{"compound": "amorphous SiO₂ with a methylated surface, used as a model of SiOCH, having 2.8 Si-CH₃ and 1.4 OH per square nanometer", "system": "full inhibitor layer of butylamine (bound by BuNH2 + OH* → C4H10N* + H2O), 1.45 nm² slab cell, inhibitor loading 0.7 molecules/nm²", "method": "r2SCAN+rVV10", "remark": "another form might fill its gaps; one patch of a glass that a learned potential made; the slab may have a lower form; this layer may not form", "mean N-Si bond length to the surface [Å]": 1.68, "average Bader partial charge of the largest surface-bound fragment of a molecule [e]": -0.77, "change in the cell's dipole moment from the uninhibited surface (positive if its positive end points outward) [e Å]": 0.14}